Calculated properties

| formula | space group | case | method | remark | binding energy of the complex (energy released on pairing) for neutral defects [eV] |
|---|---|---|---|---|---|
| monoclinic hafnium oxide | P21/c, no. 14 | Ba_Hf-Ti_Hf associate | HSE06 hybrid DFT | the host may rearrange around Ba_Hf–Ti_Hf(0); the host may rearrange around Ba_Hf(0) | 1.06 |